compound & case & functional & remark & IR intensity per cell with the field normal to the surface [km/mol] \\
\hline
α-cristobalite SiO2(101) with 4.9 single silanols per nm² & band of the wag of CH2 bonded to C and O (the higher in wavenumber of 2 such; one mode per cell) at the reacting site after the step O-HfCl3* + glycol → O-HfCl2(OCH2CH2OH)* + HCl (earlier: HfCl4 binds at O-H and loses Cl as HCl), 1.6 nm² cell & rev-vdW-DF2 & not checked against measurements; the product may have lower forms & 0.9 \\